r2SCAN+D4 run on colquiriite LiCaAlF₆ finished: elastic constant C33 = 114 GPa, elastic constant C44 = 55.0 GPa, elastic constant C66 = 39.9 GPa
rVV10 run on gamma'-MoC (P6₃/mmc) finished: formation energy = 0.17 eV per atom [measured: MoC (phase not stated): formation enthalpy = -2 kcal/mol (298 K)]